Calculated properties

* Nb9Pt4Ga [I4/mcm]: r2SCAN zz component of the Ga electric-field-gradient tensor in its principal axis system 6.65 ×10²¹ V/m², asymmetry parameter of the electric field gradient at Ga 0.00, magnitude of e²qQ/h at the Ga site 27.5 MHz, frequency of the uppermost Ga NQR line 13.7 MHz
* YNi4Pt8 [I4/mmm]: r2SCAN total DOS at the Fermi energy calculated with SOC 0.99 per eV per atom, cohesion energy calculated with SO coupling 5.23 eV/atom
* Ni4Au2Sn7 [C2/m]: r2SCAN bare conduction-electron plasma energy Ep 4.83 eV, minimum unscreened ħω_p over polarizations 3.22 eV, lowest plasmon energy ħω_pl 14.22 eV, localized surface plasmon resonance quality factor −ε1/ε2 at 633 nm 0.11, solar absorptance of an opaque sample 36 %, visible light transmission (VLT) through a 10 nm film 19 %
* Tl2NpTa3O12 [R-3m]: r2SCAN shifted to the HSE06 gap + SOC n⊥c (λ = 589 nm) 2.24, refractive index along the c axis at 589 nm 2.28
* BiAlF6 [R-3]: HSE06 computed band gap Eg 7.1 eV
* Ag2GeAsSe4 [P1]: r2SCAN plasma frequency 2.36 eV, Fermi-surface rms average of vF 3.08 ×10⁵ m/s, electrical resistivity times electron MFP 28.4 ×10⁻¹⁶ Ω m², minimum unscreened plasma frequency 1.89 eV, maximum plasma frequency 2.77 eV, product of bulk resistivity and mean free path (ρ0λ) along the optimal axis 20.8 ×10⁻¹⁶ Ω m²
* CaMgCu2Si2 [P-3m1]: r2SCAN CIE 1976 lightness 68, CIELAB a* -3, CIELAB b* -9, colour coordinate C* (CIELAB) 9
* IrZn6 [Cmmm]: r2SCAN imaginary part of the interband dielectric function at 0.5 eV 39, imaginary part of the interband dielectric function at 0.75 eV 37, imaginary part of the interband dielectric function at 1 eV 30, imaginary part of the interband dielectric function at 1.25 eV 23, imaginary part of the interband dielectric function at 1.5 eV 17, imaginary part of the interband dielectric function at 2 eV 12
* Ba2RhPd3Sb4 [P-4m2]: r2SCAN hyperbolic bandwidth 0.00 eV, average imaginary part of the interband relative permittivity (800–2500 nm) 28
* NaLiMnCl4 [Imma]: r2SCAN+U electron effective mass me* along the b direction 1.0 m_0, conduction-band effective mass along a 13 m_0
* SrNbO3 [P4/mbm]: r2SCAN visible light transmission (VLT) through a 10 nm film 97 %, hyperbolic bandwidth 0.00 eV, average imaginary part of the interband relative permittivity (800–2500 nm) 0.21
* Ta3PdAg [I4mm]: r2SCAN shear modulus μ 73.6 GPa, E-modulus 196 GPa, Poisson ratio 0.33, ρ_calc 14.7 g/cm³, incompressibility K 191 GPa, universal anisotropy index A^U 0.73
* K3Na(BO3)2 [P-3m1]: r2SCAN effective mass of electrons in the (001) plane 6.3 m_0
* PdH2I4 [P-1]: r2SCAN+rVV10 shifted to the HSE06 gap principal refractive index at 589 nm (35° from b) 2.14, n (λ = 589 nm, E at 36° to c) 2.72, n(589 nm) at 12° from the a axis 3.01
* Sr3CaRhO6 [R-3c]: r2SCAN shifted to the HSE06 gap n⊥c (λ = 589 nm) 0.75, refractive index along the c axis at 589 nm 1.12
* Ba2MgFe2B2P4O18 [P1]: r2SCAN+U Ba 5p orbital occupancy per atom 5.9, centre of gravity of the occupied Ba 5p states with respect to the top of the valence band -12.45 eV, Fe 3d orbital occupancy per atom 6.2, centre of gravity of the occupied Fe 3d states with respect to the top of the valence band -3.50 eV, B 2p orbital occupancy per atom 1.1, centre of gravity of the occupied B 2p states with respect to the top of the valence band -7.15 eV